According to HSE06 hybrid DFT, a neutral Cr vacancy in CrAlF6 (P-31c) (48-atom cell) has a theoretical maximum bandgap in the neighbourhood of the Fermi energy of 1.632 eV, a theoretical electronic gap between occupied and empty levels of 0.055 eV, a M_tot per cell of 12 μ_B and a largest atomic spin magnetic moment of 2.562 μ_B.